First-principles data

compound  space group  system  theory  result
CsBrF2  R-3m  (0001) in-plane biaxial strain of +1.5%  r2SCAN meta-GGA  energy relative to the unstrained cell 0.941 meV/atom; mean in-plane stress, positive in tension 0.412 GPa
SrCaI4  P2/m  biaxially strained by +2% in the (100) plane, cell otherwise fixed  SevenNet-0+D3(BJ) (machine-learned potential)  energy relative to the unstrained cell 3.515 meV/atom; mean in-plane stress, positive in tension 0.634 GPa
MgCdSeS  Pmm2  (001) in-plane biaxial strain of -1.5%  r2SCAN+D4  energy relative to the unstrained cell 4.279 meV/atom; mean in-plane stress, positive in tension -2.300 GPa
LaAgOSe  P4/nmm  -1% strain applied along the [001] axis  MACE-MPA-0 (machine-learned potential)  energy relative to the unstrained cell 0.351 meV/atom; uniaxial stress, positive in tension -0.564 GPa